r²SCAN+rVV10 gives a surface Zr atom (bonded to 6 O and H, and to C of the adsorbate; 1.3 Å below the adsorbate-free surface's top heavy atom) beside intact adsorbed ZnEt2 on OH-terminated m-ZrO₂(-111) (4.5 bridging OH nm⁻²) (0.75 nm⁻² coverage) (remark: a bond of the surface opens) a minimum Zr–O bond length of 2.05 Å, a maximum Zr–O bond length of 2.23 Å, a d_Zr-H of 2.33 Å and a Zr(surface)-C(adsorbate) bond distance of 2.70 Å.